DFT results

Q: What does DFT-PBEsol give for ScAgS2 (No. 115) (remark: without LO-TO splitting)?
A: The highest-frequency Γ mode without LO–TO splitting is 345 cm⁻¹.